Calculated properties

crystal, space group, case, functional, result
rhombohedral SnCdK2Cl6, R3, with the lattice vectors of K2CdSnBr6, PBEsol, elastic stiffness coefficient c44 -15.70 GPa
monoclinic Ru3CuW, Cm, -, vdW-DF3-opt1, mean atomic volume 13.6 Å3/atom
trigonal GaCoSrO6, P312, -, v2-sregTM, density of states within about 0.4 eV of the Fermi energy 0.553 states/eV per atom; spin polarisation near the Fermi level -98.29 %; maximum site-projected spin moment 1.296 μ_B
α-MoB, -, -, optPBE-vdW, density of states within about 0.2 eV of the Fermi energy 0.346 states/eV per atom